Simulation summary

Calculations on the reaction H2* + I* → HI* + H* on Mo(321) precovered with 6.3 I per nm² (1.11 nm² cell) with harmonic transition-state theory on r2SCAN+rVV10//rev-vdW-DF2 (remark: the same calculation in rev-vdW-DF2 missed its lab check on clean surfaces' barriers; an adsorbed state may be short-lived; only an estimate, as no saddle converged) yield a log10 of the forward reaction rate per site in s⁻¹ at unit coverages and 200 °C of -6.7, a log10 of the forward reaction rate per site in s⁻¹ at unit coverages and 300 °C of -4.0, a log10 of the forward reaction rate per site in s⁻¹ at unit coverages and 400 °C of -2.1 and a log10 k$_{b}$ (s⁻¹ per site, unit coverages) at 300 °C of 4.6.

Calculations on O trapped at a vacancy of C in Ti2CN (I41/amd) (O next to 6 Ti, one N atom moved from its own site to a site of C) with r²SCAN yield a q$_{Bader}$(O) of -1.42 e and a volume of the O atom's Bader basin of 10.9 Å³.

Calculations on H$_{\mathrm{Te}}$ in zinc-blende ZnTe (charge state +1, off-site H (interstitial–vacancy-like), free-carrier scattering neglected, defect concentration 1×10²⁰ cm⁻³) with r2SCAN + T-matrix and Boltzmann transport (remark: this method missed its lab check on dopants that give free carriers; the defect's scattering is probably a little low) yield a κ$_{L}$ reduction at 300 K of 60 % and an excess thermal resistivity at 300 K of 83 m K/kW.

Calculations on Er on Zn's site in ZnInGaO4 (R3m) (ordered model, charge +1, no free-carrier scattering, 1e20 defects/cm³) with PBEsol (partly with r2SCAN force constants) + T-matrix and Boltzmann transport (remark: the same calculation in r2SCAN missed its lab check on dopants that give free carriers; the defect's scattering is probably a little low; the real, disordered material conducts heat much less well) yield an average rate of phonon scattering by defects at 0.5 THz from bond-stiffness changes alone of 0.037 ns⁻¹, an average rate of phonon scattering by defects at 1 THz from bond-stiffness changes alone of 0.60 ns⁻¹ and an average rate of phonon scattering by defects at 1.5 THz from bond-stiffness changes alone of 4.5 ns⁻¹.

With HSE06 on r2SCAN geometries, we obtain for an O atom (bonded to 2 In, 1 Ga and 1 Zn; 2.52 Å from the defect) at an O vacancy holding two H (charge 0; as two H on metals; the missing O was bonded to 2 In and 1 Ga; nearest metals In at 1.8 Å, In at 2.1 Å, Ga at 2.9 Å, In at 3.2 Å and In at 3.5 Å) in amorphous indium gallium zinc oxide with an atomic ratio of In:Ga:Zn = 10:1:1 (remark: such values missed their lab check; a learned potential made the glass) a ¹⁷O C_Q of 3.11 MHz.

With TASK on r2SCAN geometries, we obtain for Si (Fd-3m) with Zn on 3.12% of the Si sites (1.5×10²¹ cm⁻³) (periodic array of neutral dopants, at the undoped r2SCAN lattice, no spin-orbit coupling) (remark: not checked against measurements) an impurity scattering potential for holes (rms matrix element times cell volume) at q = 0.82 Å⁻¹ and 0.32 eV from the valence band edge of 200 eV Å³.

With HSE06//r2SCAN+rVV10, we obtain for a rearranged form of amorphous Al2O3 with F, after replacing 3.6 O per nm² by 2 F each (1.11 nm² cell) (remark: a rebuilt layer, which a real surface needn't reach; one patch of a glass that a learned potential made) a conduction band edge of the slab's upper half on the absolute (vacuum) scale of -2.95 eV.

Calculations on W at the Σ19 (331)[1-10] symmetric tilt grain boundary in fcc Cu (one solute atom per 1.11 nm²) with GGA-PBEsol (remark: only its sign in r2SCAN was checked against measurements) yield a Rice-Wang change in work of separation per solute atom, solute at its most stable site on either fracture surface (negative if embrittling) of 0.23 eV.

Calculations on an O atom (bonded to 1 In, 1 Ga and 2 Zn at 1.87 to 2.34 Å) in amorphous In-Ga-Zn oxide (In:Ga:Zn = 2:1:3) (defect-free, quenched sample 7) with HSE06 on r2SCAN geometries (remark: such values missed their lab check; a learned potential made the glass) yield a ¹⁷O C_Q of -1.50 MHz.

Calculations on the recoil ejection of HfS from the surface of reconstructed m-HfO$_{2}$(001) (initially bare) with 2.8 O→S substitutions per nm² (HfS with its bridging ligands kicked collectively along the outward normal, 4 Hf–O + 1 Hf–S + 1 S–Hf bonds to the surface, Hf depth 1.16 Å below the top atom, cell area 1.06 nm², 0 K) with r²SCAN yield a mean partial charge from Bader analysis on the hafnium attached to it before momentum transfer of 2.48 e, a mean partial charge from Bader analysis on the oxygen attached to it before momentum transfer of -1.28 e and a mean partial charge from Bader analysis on the sulfur attached to it before momentum transfer of -1.21 e.

With HSE, we obtain for the (Li$_{\mathrm{Mg}}$–N$_{\mathrm{O}}$) defect complex in rock-salt magnesium oxide (most stable configuration of each charge state) (remark: the supercell may bias an open shell's anisotropy; not checked against measurements) a change in defect formation energy at -1.5% volumetric strain under hydrostatic deformation, charge state 0 of 41 meV, a change in defect formation energy at +1.5% volumetric strain under hydrostatic deformation, charge state 0 of -44 meV, a change in defect formation energy at -2% biaxial strain in the (001) plane, most favorable orientation, charge state 0 of 48 meV, a change in defect formation energy at +2% biaxial strain in the (001) plane, most favorable orientation, charge state 0 of -100 meV, a formation enthalpy change of the defect in charge state 0 with uniaxial loading along [110] to -1% strain, preferred orientation of -15 meV and a formation enthalpy change of the defect in charge state 0 with uniaxial loading along [110] to +1% strain, preferred orientation of -58 meV.

Calculations on the (Al$_{\mathrm{Si}}$–V$_{\mathrm{O}}$) defect complex in alpha-quartz silica (spin state with total moment 0 μB for defect charge +1 and 1 μB for defect charge 0, metastable form of the defect at charge +1) with r²SCAN (remark: it has rearranged away from the named sites; one charge is never the lowest (negative U); one vibration describes it poorly; such values missed their lab check) yield a Huang–Rhys factor S for relaxation in charge state +1 from the geometry of charge state 0 of 85, a ħΩ (charge +1, +1/0 configuration coordinate) of 30 meV, a Huang–Rhys factor S for relaxation in charge state 0 from the geometry of charge state +1 of 97 and a ħΩ (charge 0, +1/0 configuration coordinate) of 26 meV.

Calculations on the (Al$_{\mathrm{Si}}$–Al$_{\mathrm{Si}}$) defect complex in 4H-silicon carbide (both defect sites at hexagonal (h) Si positions, net magnetization 1 μB in charge state -1 and 0 μB in charge state -2) with HISS (remark: the pair isn't bound at some charges; such values missed their lab check) yield a PL FWHM (0 K, electron capture, initial charge -1) of 0.47 eV and a 0 K emission peak width (FWHM) for capture of a VBM hole by the -2 charge state of 0.36 eV.

With r²SCAN, we obtain for lithium on a niobium site at a coherent twin boundary (CTB) on (112) in Nb (niobium) (No. 229) (after a lateral shift from the ideal structure) (remark: not checked against measurements; the reference site may not be converged) a segregation energy at the site closest to the fault plane (negative = bound) of -0.138 eV.

With r²SCAN, we obtain for an unsupported 1.27-nm-thick nanosheet with (110) faces, made of TiAl (titanium aluminide) (No. 123) (Miller indices of the four-atom cell, 9-layer slab, Al-terminated on both sides, 300 K, transport along [1$\bar{1}$0]) (remark: not checked against measurements; a lower magnetic state may have been missed) a ballistic conductance normalised to width of 10.4 G₀/nm, an area-normalized ballistic conductance of 0.634 ×10¹⁵ S/m², a conductance per unit cross section relative to bulk in the ballistic limit of 0.754 and an electrical conductivity normalized to the bulk value for the same constant relaxation time of 0.641.

With r2SCAN-D4//ωB97X-D3(BJ), we obtain for the product complex of the gas-phase silylation ZrF4 + SiH2Cl2 → Zr(SiHCl2)F3 + HF (singlet) (remark: not checked against measurements) a ΔH(298 K) relative to separated reactants of 157.4 kJ mol⁻¹.